First-principles data

LAK gives the beta-NaFeO2-type ZnGeN2(0 1 0) surface (12.8 Å film) an ionization energy of 6.24 eV.